Calculated properties

L12 Pt3Fe by SCAN (remark: not the ground state) => density of states within about 0.2 eV of the Fermi level 0.811 states/eV per atom, mean Fermi velocity 4.171 10⁵ m/s, spin polarisation near the Fermi level -18.85 %, largest spin moment on one atom 3.548 μB [observed: ordered moment 3.3 μB (Cu3Au type, for Fe, 0 K, saturation moment)]
WAlO4 (Cmmm), +1.5% biaxial strain in the (001) plane by SCAN => density of states within about 0.2 eV of the Fermi level 0.155 states/eV per atom
tetragonal AuMo2 (I4/mmm, No. 139), external pressure of 20 GPa by LAK => density of states within about 0.2 eV of the Fermi level 0.605 states/eV per atom, mean Fermi velocity 6.176 10⁵ m/s
orthorhombic Co3Ir (Imm2, No. 44), -1.6% equibiaxial strain in (001) by DFT-r2SCAN => density of states within about 0.2 eV of the Fermi level 0.760 states/eV per atom, mean Fermi velocity 3.455 10⁵ m/s, spin polarisation near the Fermi level -44.59 %, largest spin moment on one atom 1.824 μB
hexagonal Cd3Ag3Mg2 (P-6m2, No. 187), uniaxially strained by +0.8% along [1-100] by DFT-PBEsol => density of states within about 0.2 eV of the Fermi level 0.302 states/eV per atom, energy relative to the unstrained cell 0.283 meV/atom, uniaxial stress, positive in tension 0.739 GPa
cubic NiCaO3 (Pm-3m, No. 221) by DFT-PBEsol (remark: doubtful) => density of states within about 0.2 eV of the Fermi level 1.132 states/eV per atom, shear modulus (Hill average) 32.08 GPa, Young's modulus (Hill average) 90.60 GPa, elastic constant C11 184.4 GPa, elastic constant C12 165.7 GPa, elastic constant C44 68.25 GPa
hexagonal Ni5Co (P-62m, No. 189), -1% equibiaxial strain in (0001) by DFT-r2SCAN => density of states within about 0.2 eV of the Fermi level 1.300 states/eV per atom, spin polarisation near the Fermi level -78.09 %, largest spin moment on one atom 2.018 μB, energy relative to the unstrained cell 3.130 meV/atom, mean in-plane stress, positive in tension -4.672 GPa
tetragonal Fe2CrScC (P4/mmm, No. 123) by DFT (LDA) => density of states within about 0.2 eV of the Fermi level 1.109 states/eV per atom, spin polarisation near the Fermi level -29.05 %, largest spin moment on one atom 1.018 μB